First-principles data

Within PBEsol, the 180° domain wall on (010) in polar orthorhombic (Pca21) HfO2 (with the tetragonal pattern reversed and the polar layers in register, which is locally Pbca, strained across the polar axis by 0% along a and -1.5% along b) (remark: not checked against measurements) is found to have a barrier for rigid one-step wall motion, O staying in its cation tetrahedron of 568.0 mJ/m² and a polarization discontinuity across the wall, O retained in its cation tetrahedron of 113.5 μC/cm².